Simulation summary

formula & symmetry & case & experimental value & method & result \\
\hline
hexagonal ZnSe & - & - & a = 3.996, c = 6.53 Å (hexagonal), density 5.26 g/cm³ (wurtzite, 300 K) & PBEsol & lattice parameter along the a axis 3.974 Å; c 6.529 Å; mass density 5.369 g/cm³; mean NN distance 2.437 Å; smallest interatomic separation 2.437 Å \\
SnSi$_2$ & P3m1 & - & - & PBE & lattice parameter along the a axis 4.148 Å; c 10.19 Å; mass density 3.824 g/cm³; mean NN distance 2.490 Å; minimum pair distance r$_{min}$ (H atoms omitted) 2.361 Å \\
Sc5AlN6 & P31m & - & - & PBEsol & lattice parameter along the a axis 6.277 Å; c 4.434 Å; mass density 3.685 g/cm³; mean NN distance 2.051 Å; smallest interatomic separation 1.973 Å \\
Zn4SSeTe2 & Amm2 & - & - & PBE & lattice parameter along the a axis 4.173 Å; lattice parameter b 8.349 Å; c 11.75 Å \\
ScIn3O6 & R3 & Pb substituting for In (site 3 of 3), 1 in 12 & - & LDA & lattice parameter along the a axis 5.446 Å; c 14.39 Å; average distance from the dopant site to its 6 nearest neighbors 2.310 Å; change in average atomic volume 1.278 % \\
InGaS$_3$ & R3c & Pb atom occupying a Ga lattice site (Pb$_{Ga}$), 1 in 8 & - & PBEsol & lattice parameter along the a axis 6.412 Å; c 17.26 Å; average distance from the dopant site to its 6 nearest neighbors 2.732 Å; change in average atomic volume 3.245 % \\
SiO$_2$ & C2 & N atom occupying an O lattice site (N$_{O}$) (site 3 of 5), 1 in 16 & - & PBEsol & lattice parameter along the a axis 7.624 Å; lattice parameter b 12.08 Å; c 4.976 Å; average distance from the dopant site to its 2 nearest neighbors 1.704 Å; change in average atomic volume 1.325 % \\
ordered PbTe$_{0.5}$S$_{0.5}$ & P4/mmm & Bi atom occupying a Te lattice site (Bi$_{Te}$), 1 in 8 & - & PBEsol & lattice parameter along the a axis 4.387 Å; c 6.200 Å; average distance from the dopant site to its 6 nearest neighbors 3.099 Å; change in average atomic volume -0.265 % \\
hcp Ir & - & substitutional Au dopant (Au$_{Ir}$), 1 in 36 & - & PBEsol & lattice parameter along the a axis 2.723 Å; c 4.428 Å; average distance from the dopant site to its 12 nearest neighbors 2.757 Å; change in average atomic volume 0.519 % \\
Nb2AlN3 & C2/m & - & - & PBEsol & lattice parameter along the a axis 10.36 Å; lattice parameter b 2.945 Å; c 8.552 Å; mass density 7.200 g/cm³; mean NN distance 2.066 Å; β angle of the conventional unit cell 115.7 deg \\
YAl$_3$N$_4$ & P3m1 & - & - & PBE & lattice parameter along the a axis 3.272 Å; c 10.67 Å \\
HfGa2-type TiAl$_2$ & - & - & a = 3.971 Å (η, HfGa2 type), density 3.512 g/cm³ (X-ray density) & PBEsol & lattice parameter along the a axis 3.934 Å; c 24.12 Å; mass density 3.623 g/cm³; mean NN distance 2.715 Å; smallest interatomic separation 2.707 Å \\
SrGaAl$_2$Si & P$\bar{3}$m1 & Sn atom occupying a Ga lattice site (Sn$_{Ga}$), 1 in 8 & - & r²SCAN & lattice parameter along the a axis 4.190 Å; c 15.44 Å; average distance from the dopant site to its 4 nearest neighbors 2.734 Å; change in average atomic volume 1.060 % \\
ZrAgCu4 & F-43m & Ta substituting for Zr, 1 in 4 & - & PBEsol & lattice parameter along the a axis 6.878 Å; average distance from the dopant site to its 16 nearest neighbors 2.858 Å; change in average atomic volume -1.159 % \\
ordered PdSi$_{0.5}$Ge$_{0.5}$ & Pmc2$_1$ & - & - & PBEsol & lattice parameter along the a axis 3.517 Å; lattice parameter b 6.147 Å; c 5.618 Å; mass density 8.572 g/cm³; mean NN distance 2.451 Å; smallest interatomic separation 2.417 Å \\
AlB2-type YB2 & P6/mmm & - & a = 3.29, c = 3.835 Å (AlB2 type), density 5.07 g/cm³ (AlB2 type, X-ray density) & r²SCAN & lattice parameter along the a axis 3.300 Å; c 3.863 Å; mass density 5.037 g/cm³; mean NN distance 2.175 Å; mean interatomic distance between yttrium and its 12 nearest neighbouring atoms 2.713 Å \\
PbSrNb$_2$O$_6$ & Cmmm & N atom occupying an O lattice site (N$_{O}$) (2-fold site), 1 in 18 & - & r²SCAN & lattice parameter along the a axis 5.719 Å; lattice parameter b 5.710 Å; c 8.126 Å; average distance from the dopant site to its 2 nearest neighbors 2.037 Å; change in average atomic volume -0.001 % \\
Au & Fm-3m & - & a = 4.079 Å (fcc, 298 K, X-ray diffraction) & PBEsol & lattice parameter along the a axis 4.082 Å \\
ScVBr$_6$ & P$\bar{3}$1m & Mg atom occupying a Sc lattice site (Mg$_{Sc}$), 1 in 6 & - & rVV10 & lattice parameter along the a axis 6.503 Å; c 6.380 Å; average distance from the dopant site to its 6 nearest neighbors 2.674 Å; change in average atomic volume -0.464 % \\
LaMg$_2$Al$_3$ & P6/mmm & - & - & PBEsol & lattice parameter along the a axis 5.697 Å; c 4.588 Å \\
ordered Ta$_{0.5}$Nb$_{0.5}$Co$_2$ & F$\bar{4}$3m & Ti atom occupying a Ta lattice site (Ti$_{Ta}$), 1 in 4 & - & PBEsol & lattice parameter along the a axis 6.626 Å; average distance from the dopant site to its 16 nearest neighbors 2.768 Å; change in average atomic volume -0.475 % \\
KNaLi2Se2 & P4mm & Br substituting for Se (site 1 of 2), 1 in 8 & - & PBE & lattice parameter along the a axis 4.363 Å; c 7.696 Å; average distance from the dopant site to its 4 nearest neighbors 2.730 Å; change in average atomic volume 6.209 % \\
La$_3$YO$_6$ & Pm & - & - & PBE & lattice parameter along the a axis 6.120 Å; lattice parameter b 3.905 Å; c 6.696 Å \\
ilmenite-type ZnGeO$_3$ & R$\bar{3}$ & Sb atom occupying a Ge lattice site (Sb$_{Ge}$), 1 in 8 & - & PBEsol & lattice parameter along the a axis 5.046 Å; c 13.92 Å; average distance from the dopant site to its 6 nearest neighbors 2.058 Å; change in average atomic volume 3.236 % \\
YSc$_3$O$_6$ & R3 & - & - & PBEsol & lattice parameter along the a axis 5.480 Å; c 14.44 Å \\
ordered Sn$_{0.5}$Ge$_{0.5}$O$_2$ & Pmn2$_1$ & - & - & PBEsol & lattice parameter along the a axis 3.066 Å; lattice parameter b 9.232 Å; c 4.575 Å \\
Si$_4$CGe$_3$ & Pm & B atom occupying a C lattice site (B$_{C}$) (site 2 of 2), 1 in 4 & - & PBE & lattice parameter along the a axis 6.545 Å; lattice parameter b 3.740 Å; c 12.44 Å; average distance from the dopant site to its 4 nearest neighbors 2.126 Å; change in average atomic volume 0.481 % \\
NiAs-type NiTe & P63/mmc & Ga substituting for Ni, under +0.5% of biaxial strain in the (0001) plane, 1 in 16 & - & PBEsol & lattice parameter along the a axis 3.993 Å; c 5.210 Å; average distance from the dopant site to its 8 nearest neighbors 2.712 Å; change in average atomic volume 0.955 % \\
ordered NaAlSi$_{0.5}$Ge$_{0.5}$ & P4mm & Zr atom occupying a Na lattice site (Zr$_{Na}$) (next to 4 Al, 4 Ge, 4 Na and 1 Si), 1 in 8 & - & PBE & lattice parameter along the a axis 4.200 Å; c 7.284 Å; average distance from the dopant site to its 13 nearest neighbors 3.267 Å; change in average atomic volume 0.046 % \\
ordered In$_{0.5}$Ga$_{0.5}$P$_{0.5}$As$_{0.5}$ & P3m1 & - & - & PBEsol & lattice parameter along the a axis 4.056 Å; c 6.743 Å \\
hcp Ni & P63/mmc & - & a = 2.495, c = 4.088 Å (α, hcp, 298 K) & PBEsol & lattice parameter along the a axis 2.444 Å; c 4.020 Å \\
Cd$_3$S$_2$Se & Cm & P atom occupying a Se lattice site (P$_{Se}$) (site 1 of 2), 1 in 6 & - & PBEsol & lattice parameter along the a axis 15.51 Å; lattice parameter b 4.122 Å; c 9.957 Å; average distance from the dopant site to its 4 nearest neighbors 2.485 Å; change in average atomic volume -0.753 % \\